First-principles data

Task: estimate the r²SCAN result for Cd substituting for Mg (next to 4 Ir and 10 Mg) in Mg6Ir2Ag in P-3m1 (1 in 24).
Answer: unit-cell edge length a 4.554 Å, lattice constant c 8.509 Å, average distance from the impurity site to the 14 nearest atoms 3.028 Å and per-atom volume change ΔV/V0 0.046 %

Q: What does HSE06 give for a tin-on-zirconium substitution in pyrochlore-type lanthanum zirconium oxide (1 in 8)?
A: The unit-cell edge length a is 10.77 Å, the average distance from the impurity site to the 6 nearest atoms is 2.072 Å and the per-atom volume change ΔV/V0 is -0.259 %.

Task: estimate the r²SCAN result for WSi₃C₄ in Cm, no. 8.
Answer: unit-cell edge length a 10.59 Å, b-axis length 3.060 Å, lattice constant c 5.522 Å, crystallographic density Dx 5.933 g/cm³, ⟨dNN⟩ 1.892 Å and angle β between the conventional lattice vectors a and c 98.68 degrees

Task: estimate the PBEsol result for a thin (110)-oriented layer of AuMgSb (about 11 Å thick (on the ordered crystal's own axes)).
Answer: unit-cell edge length a 4.564 Å, b-axis length 6.455 Å, ⟨dNN⟩ 2.737 Å and thickness between the outermost atoms 9.479 Å